DFT results

According to DFT-r2SCAN, AgCu2VO4 in C2/c, #15 has a maximum site-projected spin moment of 0.000 μB.